DFT results

compound, case, theory, maximum atom-resolved spin moment [Bohr magnetons], interlayer binding energy of the bilayer [J/m^2]
MnBi2Te4, "sheet, two layers, parallel, Te over Te", PBE+D3(BJ), 4.168, 0.247